* Cd3SSe2 (space group P-3m1, trigonal), (11-20) surface, 5.9-Å-thick slab: DFT-PBEsol mean distance to the closest neighbouring atom 2.713 Å, slab thickness between the outermost nuclei 3.980 Å, minimum atomic pair distance r_min 2.642 Å
* LuCuS2 (space group P3m1, trigonal), (11-20) surface, 5.7-Å-thick slab: DFT-PBEsol mean distance to the closest neighbouring atom 2.317 Å, slab thickness between the outermost nuclei 4.102 Å, minimum atomic pair distance r_min 2.198 Å
* L11 PtCu, (11-20) surface, 5.5-Å-thick slab: DFT-PBE mean distance to the closest neighbouring atom 2.594 Å, slab thickness between the outermost nuclei 4.009 Å, minimum atomic pair distance r_min 2.575 Å
* GeSi2N4 (space group P21/m, monoclinic), (010) surface, 6.0-Å-thick slab: DFT-PBE mean distance to the closest neighbouring atom 1.698 Å, slab thickness between the outermost nuclei 4.968 Å, minimum atomic pair distance r_min 1.617 Å
* RuAsN (space group Pmn21), (100) surface, 8.5 Å film: DFT-PBEsol mean distance to the closest neighbouring atom 1.941 Å, slab thickness between the outermost nuclei 7.291 Å, minimum atomic pair distance r_min 1.884 Å
* Cu2PBr (space group R3m, rhombohedral), (11-20) surface, 7.3-Å-thick slab: DFT-PBE (remark: doubtful: the cells may differ in a second way, such as a distortion that only some of them made, so their differences needn't come from the stated change) mean distance to the closest neighbouring atom 2.261 Å, slab thickness between the outermost nuclei 7.007 Å, minimum atomic pair distance r_min 2.197 Å
* CoNi2Si6 (space group I4/mmm, tetragonal), (100) surface, 5.7-Å-thick slab: DFT-PBE mean distance to the closest neighbouring atom 2.318 Å, slab thickness between the outermost nuclei 3.933 Å, minimum atomic pair distance r_min 2.279 Å
* Cu2NI (space group C2), (100) surface, 9.4 Å film: DFT-PBEsol mean distance to the closest neighbouring atom 1.983 Å, slab thickness between the outermost nuclei 8.935 Å, minimum atomic pair distance r_min 1.786 Å